First-principles data

At the WC level, TiVO3 in R-3 (-1% biaxial strain in the (11-20) plane) shows a net magnetic moment of 0.0 μB per atom.